Simulation summary

Mo Σ3(111) grain boundary with C at interstitial site 1 (3-fold supercell) by LDA (CP2K, on a learned potential's structure, mesh ang: 28, transmission mesh ang: 130) → specific resistance AR 0.803 fΩ m²